Simulation summary

| crystal | case | method | remark | result |
|---|---|---|---|---|
| adsorbate-free Ag(111) surface | ordered monolayer of the phosphonic acid C12H11O3P (R-PO(OH)2 → RPO3H* + ½ H2, R = biphenyl-4-yl), 3.47 molecules/nm², 1 per cell | optB88-vdW on rev-vdW-DF2 geometries | not checked against measurements | ΔE_rxn per molecule (vs uncoated surface + gas, negative if favourable) -1.97 eV |
| hydroxylated rutile SnO2(110), with 4.7 terminal OH and 4.7 bridging OH per nm² | ordered monolayer of the aminosilane C16H37NSi (O-H* + R-SiMe2(NMe2) → O-SiMe2R* + HNMe2, R = dodecyl), 3.11 molecules per nm², 2 per cell | optB88-vdW on rev-vdW-DF2 geometries | not checked against measurements; sensitive to the slab's thickness | ΔE_rxn per molecule (vs uncoated surface + gas, negative if favourable) -1.63 eV |
| bare (101) surface of anatase TiO₂ | ordered monolayer of C6H6O (R-OH → RO* + H*, R = phenyl, H* on a surface anion), 3.45 molecules/nm², 2 per cell | rev-vdW-DF2 | not checked against measurements | ΔE_rxn per molecule (vs uncoated surface + gas, negative if favourable) -1.27 eV; grafting energy per unit area from the vapour onto the ungrafted surface (negative = favourable) -4.4 eV/nm² |
| adsorbate-free Al(111) surface | ordered monolayer of the thiol C12H10S (R-SH → RS* + ½ H2, R = biphenyl-4-yl), 4.84 molecules/nm², 2 per cell | BEEF-vdW on rev-vdW-DF2 geometries | not checked against measurements; a thicker slab binds a little more weakly | ΔE_rxn per molecule (vs uncoated surface + gas, negative if favourable) -1.13 eV |
| bare (110)-oriented RuAl surface | ordered monolayer of the phosphonic acid C10H6F17O3P (R-PO(OH)2 → RPO3H* + ½ H2, R = 1H,1H,2H,2H-perfluorodecyl), 3.19 molecules/nm², 2 per cell | optB88-vdW on rev-vdW-DF2 geometries | not checked against measurements; r2SCAN+rVV10's magnetism here may be an artefact | ΔE_rxn per molecule (vs uncoated surface + gas, negative if favourable) -3.14 eV |